{"formula": "hexagonal La2O3", "case": "Y on the La site (Y_{La}), charge -1, spin 1/2, about Cs symmetry, nucleus: La with 7 O at 2.37 to 2.90 Å, 3.73 Å from the atom with the most spin, mean of 2 alike", "xc": "hybrid DFT (HSE06)", "remark": "hardly checked against measurements for such a metal; the defect's images may have set the spin's place; the orbital term is left out, and may be large; the isotropic part lacks core polarization", "¹³⁹La isotropic hyperfine coupling constant [MHz]": -10.9, "lanthanum-139 axial hyperfine parameter b (with A∥ = a + 2b) [MHz]": 3.81}